## orthorhombic yttrium scandium indium nitride (Y$_{3}$Sc$_{2}$InN$_{6}$) [Pmm2]
DFT-PBEsol results
formation energy per atom: -1.57 eV atom⁻¹

## Sc5PdNi4 [P4/mmm]
SevenNet-0 (machine-learned potential) results
formation energy per atom: -0.60 eV atom⁻¹

## monoclinic intermetallic Pd$_{8}$ZnIn$_{2}$ [C2/m]
PET-OMat-S (machine-learned potential) results
formation energy per atom: -0.40 eV atom⁻¹

## orthorhombic tantalum telluride (TaTe$_{5}$) [Cmcm]
optB88-vdW results
remark: doubtful: it includes the strain energy of another functional's geometry
formation energy per atom: -0.08 eV atom⁻¹

## hexagonal intermetallic YScPt [P-62m]
PET-OMAD-S (machine-learned potential) results
formation energy per atom: -0.95 eV atom⁻¹

## orthorhombic hafnium zirconium aluminum carbide (HfZr$_{2}$AlC) [Cmc2$_{1}$]
DFT-r2SCAN results
formation energy per atom: -0.71 eV atom⁻¹

## cubic indium mononitride (InN) [F-43m]
DFT-HSE06 results
formation energy per atom: 0.08 eV atom⁻¹
measured: InN (P63mc): formation enthalpy = -4.8 kcal/mol, or -0.104 eV/atom (298 K)

## Hf6Co4Si3Ge3 [Amm2]
DFT-r2SCAN results
formation energy per atom: -0.72 eV atom⁻¹

## YbFe4Ge2 [P42/mnm]
rMS-RPBEl results
remark: doubtful: it includes the strain energy of another functional's geometry
formation energy per atom: -0.19 eV atom⁻¹

## orthorhombic ordered ZrIrSi$_{0.5}$Ge$_{0.5}$ [Pmn2$_{1}$]
DFT-r2SCAN results
formation energy per atom: -1.09 eV atom⁻¹

## triclinic niobium rhenium sulfide (NbReS$_{4}$) [P-1]
rVV10 results
formation energy per atom: -0.88 eV atom⁻¹

## tetragonal intermetallic SrIrPdGa$_{2}$ [P4/nmm]
TM results
remark: doubtful: it includes the strain energy of another functional's geometry
formation energy per atom: -0.58 eV atom⁻¹

## MgYAg [P-62m]
PET-OMat-S (machine-learned potential) results
formation energy per atom: -0.29 eV atom⁻¹

## cubic AgCl$_{6}$Te [Fm-3m]
PET-MAD-S 1.6 (machine-learned potential) results
formation energy per atom: -0.57 eV atom⁻¹

## monoclinic BC$_{2}$Ca$_{3}$La$_{6}$Sn$_{3}$ [C2/m]
MS-B86bl results
remark: doubtful: it includes the strain energy of another functional's geometry
formation energy per atom: -0.42 eV atom⁻¹

## rhombohedral Na$_{2}$O$_{12}$Sc$_{2}$SnTi$_{3}$ [R3]
DFT-r2SCAN results
formation energy per atom: -3.06 eV atom⁻¹

## RbNbI2Cl4 [P-1]
DFT-r2SCAN results
formation energy per atom: -1.50 eV atom⁻¹

## orthorhombic Ag$_{2}$SiTe$_{3}$ [Cmc2$_{1}$]
DFT-HSE06 results
formation energy per atom: -0.17 eV atom⁻¹

## orthorhombic iron cobalt silicide (FeCo$_{2}$Si$_{2}$) [Pmma]
MACE-MPA-0 (machine-learned potential) results
formation energy per atom: -0.36 eV atom⁻¹

## VCl3 [P-31m], sheet, 1 layer
r²SCAN+D3(BJ) results
formation energy per atom: -1.60 eV atom⁻¹

## tetragonal intermetallic HfPdNi [I4mm]
DFT-HSE06 results
remark: doubtful: it includes the strain energy of another functional's geometry
formation energy per atom: -0.69 eV atom⁻¹

## monoclinic intermetallic Ca$_{2}$Pd$_{2}$Bi [C2/c]
MACE-MPA-0 (machine-learned potential) results
formation energy per atom: -0.76 eV atom⁻¹

## SrCaAuP [Cm]
PBEsol+D3(BJ) results
formation energy per atom: -0.80 eV atom⁻¹

## ZrNbTe4 [C2/m]
r²SCAN+D3(BJ) results
formation energy per atom: -0.75 eV atom⁻¹

## monoclinic Cd$_{3}$Mg$_{2}$Se$_{4}$Te$_{2}$Zn [Cm]
DFT (LDA) results
formation energy per atom: -0.65 eV atom⁻¹

## hexagonal BiNa$_{3}$Sb$_{2}$Sr$_{3}$ [P-62m]
PET-OMat-S (machine-learned potential) results
formation energy per atom: -0.79 eV atom⁻¹

## monoclinic CaIn$_{2}$STe$_{3}$ [C2]
DFT-r2SCAN results
formation energy per atom: -0.86 eV atom⁻¹

## monoclinic BiNSr$_{2}$Zn [P2$_{1}$/m]
DFT-r2SCAN results
formation energy per atom: -0.83 eV atom⁻¹

## orthorhombic ordered Ta$_{0.8}$Nb$_{0.2}$W [Cmmm]
DFT-HSE06 results
formation energy per atom: -0.09 eV atom⁻¹

## orthorhombic lanthanum indium germanide (La$_{3}$InGe) [Fmmm]
DFT-HSE06 results
remark: doubtful: it includes the strain energy of another functional's geometry
formation energy per atom: -0.67 eV atom⁻¹

## tetragonal intermetallic MgZr$_{4}$Rh$_{5}$ [P4/mmm]
DFT-PBEsol results
formation energy per atom: -0.74 eV atom⁻¹

## NaSrAs [F-43m]
DFT-HSE06 results
formation energy per atom: -0.96 eV atom⁻¹